Calculated properties

Task: estimate the PBE0 result for tetragonal perovskite BaPbO<sub>3</sub> (biaxially strained by -2% in the (100) plane).
Answer: calculated E<sub>gap</sub> 1.1 eV

Task: estimate the HSE06+D3 result for InSbS<sub>4</sub> (P2/m, monoclinic) (uniaxial strain ∥ [010]: -1%).
Answer: a-axis lattice constant 6.049 Å, b-axis length 3.611 Å, unit-cell parameter c 6.380 Å, volumetric mass density 4.347 g/cm3, mean nearest-neighbour distance 2.514 Å and d<sub>min</sub>(In–first shell) 2.589 Å

Q: What does DD-RSH-CAM give for Sc<sub>3</sub>GaO<sub>6</sub> (R-3, rhombohedral)?
A: The calculated E<sub>gap</sub> is 8.0 eV.

Q: What does TASK give for Ba2SiS4 (Ama2) (remark: doubtful)?
A: The CBM effective mass is 0.69 m₀.

Task: estimate the DD-r2SCANH result for Cs<sub>2</sub>TlCl<sub>5</sub> (I4mm, tetragonal).
Answer: calculated minimum direct band gap 5.306 eV

Q: What does r2SCAN+SOC give for Hf<sub>2</sub>TaNb<sub>3</sub>N<sub>6</sub> (R32, rhombohedral)?
A: The ΔH<sub>f</sub> is -1.4 eV atom⁻¹.

Task: estimate the vdW-DF3-opt2 result for TaNbCuAl3 (R3m).
Answer: lowest zone-center optical phonon frequency (negative if imaginary) 119.3 1/cm

Task: estimate the MACE-MPA-0 (machine-learned potential) result for NiPt<sub>5</sub>Cu<sub>4</sub>Ga<sub>2</sub> (C2/m, monoclinic) (pressure: 12 GPa).
Answer: lowest zone-center optical phonon frequency (negative if imaginary) 40.21 1/cm

Q: What does Stillinger-Weber (force field) give for Zn<sub>2</sub>CdHgS<sub>3</sub>Se (Pm, monoclinic)?
A: The compression modulus is 71 GPa.

Task: estimate the HSE result for LiZrSe<sub>2</sub> (P-3m1, trigonal) (uniaxially strained by +1.5% along [0001], zero transverse strain).
Answer: lowest zone-center optical phonon frequency (negative if imaginary) 143.3 1/cm

Task: estimate the r²SCAN result for Ru<sub>2</sub>PtGa<sub>4</sub> (I4/mmm, tetragonal).
Answer: ΔH<sub>f</sub> -0.4 eV atom⁻¹

Task: estimate the GGA-PBEsol result for Sc<sub>2</sub>GaAl<sub>3</sub>N<sub>6</sub> (P3m1, trigonal) (remark: without LO-TO splitting).
Answer: highest-frequency Γ mode without LO–TO splitting 765 1/cm

Q: What does mTASK give for ordered Sn<sub>0.5</sub>Si<sub>0.5</sub>O<sub>2</sub> (Cmmm, orthorhombic) (pressure: 5 GPa)?
A: The calculated minimum direct band gap is 4.342 eV.

Q: What does PET-OMAD-S (machine-learned potential) give for Y<sub>2</sub>IrSi<sub>2</sub> (P4/mbm, tetragonal)?
A: The atomic volume is 18 Å³/atom.

Task: estimate the GGA-PBEsol result for BaCaBeSb2 (Cmc21) (+0.8% biaxial strain in the (100) plane).
Answer: lowest zone-center optical phonon frequency (negative if imaginary) 53.85 1/cm

Task: estimate the r2SCAN+D3(BJ)-ATM result for Rb<sub>3</sub>NaAuICl<sub>2</sub> (Pm, monoclinic) (remark: doubtful).
Answer: CBM effective mass 0.69 m₀

Task: estimate the r²SCAN result for RhPt (R-3m, rhombohedral).
Answer: lowest zone-center optical phonon frequency (negative if imaginary) 58.51 1/cm

Q: What does GGA-PBEsol give for Al<sub>2</sub>PTaO<sub>8</sub> (Cmmm, orthorhombic)?
A: The ΔH<sub>f</sub> is -2.6 eV atom⁻¹.

Q: What does M06 give for Zn<sub>2</sub>Cd<sub>3</sub>SSe<sub>4</sub> (Imm2, orthorhombic) ((001) plane strained biaxially by +1.5%, remaining dimensions unchanged) (remark: doubtful: the k-mesh, or the interpolation on it, may be too coarse)?
A: The calculated E<sub>gap</sub> is 2.1 eV.

Task: estimate the DFT-LDA result for CaAuSb (Amm2, orthorhombic).
Answer: average DOS within approximately ±0.4 eV of the Fermi level 0.330 states/eV per atom

Task: estimate the r2SCAN+rVV10 result for SnBi<sub>4</sub>Se<sub>7</sub> (P-3m1, trigonal) (fixed SnBi<sub>4</sub>S<sub>7</sub> cell).
Answer: calculated E<sub>gap</sub> 0.2 eV

Q: What does DFT-LDA give for Cd2Hg2SeTe3 (Pmm2)?
A: The atomic volume is 32 Å³/atom.

As measured, unstrained SnS (orthorhombic, Pnma) has a smallest direct gap of 1.3 eV (bulk).
Q: What does WC give for alpha-SnS (biaxially strained by -2.4% in the (010) plane)?
A: The calculated minimum direct band gap is 0.901 eV.

Task: estimate the HSE result for Al₂GaInN₃As (Pm, no. 6).
Answer: average DOS within approximately ±0.2 eV of the Fermi level 0.057 states/eV per atom